formula  space group  case  functional  remark  result
AlGaNAs  P3m1  Ga-site Zn (Zn<sub>Ga</sub>), 11.1% Zn  PBEsol  -  D(E) averaged from about 0.4 eV below to about 0.4 eV above E<sub>F</sub> 0.129 states/eV per atom
ordered Ge<sub>0.875</sub>Si<sub>0.125</sub>  R3  neutral vacant Ge site (Va<sub>Ge</sub>) (site 2 of 3), 32-atom cell  LDA  doubtful  D(E) averaged from about 0.4 eV below to about 0.4 eV above E<sub>F</sub> 0.225 states/eV per atom
(11-20) cobalt(II) selenide surface  P6<sub>3</sub>/mmc  7.1 Å film  PBE  -  D(E) averaged from about 0.4 eV below to about 0.4 eV above E<sub>F</sub> 0.777 states/eV per atom
Co<sub>2</sub>SrAs<sub>2</sub>  I4/mmm  neutral vacant Co site (Va<sub>Co</sub>), 25-atom cell  r2SCAN  -  D(E) averaged from about 0.4 eV below to about 0.4 eV above E<sub>F</sub> 0.599 states/eV per atom; spin polarization P close to the Fermi level 16.12 %; total spin moment m<sub>s</sub> of the cell 4.998 μ_B; maximum local spin moment 0.787 μ_B
Hf<sub>2</sub>CN  C2/m  -  r2SCAN  doubtful: the average over energy may be far from the value at the Fermi level itself, and can even change the other way  D(E) averaged from about 0.4 eV below to about 0.4 eV above E<sub>F</sub> 0.244 states/eV per atom
Al<sub>2</sub>PtIr  P4/mmm  -  PBE  -  D(E) averaged from about 0.4 eV below to about 0.4 eV above E<sub>F</sub> 0.244 states/eV per atom
PtCoSi<sub>2</sub>  Pmc2<sub>1</sub>  Pt-site Au (Au<sub>Pt</sub>), 12.5% Au  PBEsol  -  D(E) averaged from about 0.4 eV below to about 0.4 eV above E<sub>F</sub> 0.256 states/eV per atom
ScSrB<sub>4</sub>C<sub>4</sub>  P4/m  -  optB88-vdW  -  D(E) averaged from about 0.4 eV below to about 0.4 eV above E<sub>F</sub> 0.123 states/eV per atom
ZrTa2C3  P-3m1  neutral Ta vacancy, 24-atom cell  PBEsol  -  D(E) averaged from about 0.4 eV below to about 0.4 eV above E<sub>F</sub> 0.259 states/eV per atom
Au2S3I  R-3m  neutral Au vacancy (6-fold site), 24-atom cell  PBEsol  doubtful  D(E) averaged from about 0.4 eV below to about 0.4 eV above E<sub>F</sub> 0.262 states/eV per atom
Mo2GaC MAX phase  P63/mmc  neutral Ga vacancy, 32-atom cell  PBEsol  -  D(E) averaged from about 0.4 eV below to about 0.4 eV above E<sub>F</sub> 0.565 states/eV per atom
NbWSi<sub>4</sub>  C2/m  Nb-site Ta (Ta<sub>Nb</sub>), 1 in 6  PBE  -  D(E) averaged from about 0.4 eV below to about 0.4 eV above E<sub>F</sub> 0.265 states/eV per atom
W<sub>3</sub>VTi<sub>2</sub>N<sub>6</sub>  Imm2  -  PBE  doubtful  D(E) averaged from about 0.4 eV below to about 0.4 eV above E<sub>F</sub> 0.217 states/eV per atom
ordered Ge<sub>0.5</sub>Si<sub>1.5</sub>C<sub>3</sub>  Cm  Si-site Ga (Ga<sub>Si</sub>) (site 3 of 3), 16.7% Ga  PBE  -  D(E) averaged from about 0.4 eV below to about 0.4 eV above E<sub>F</sub> 0.122 states/eV per atom
Ni<sub>3</sub>CoSi<sub>8</sub>  Pm-3m  -  r2SCAN  -  D(E) averaged from about 0.4 eV below to about 0.4 eV above E<sub>F</sub> 0.157 states/eV per atom
HfZrN2  I41/amd  neutral N vacancy, 32-atom cell  PBEsol  -  D(E) averaged from about 0.4 eV below to about 0.4 eV above E<sub>F</sub> 0.317 states/eV per atom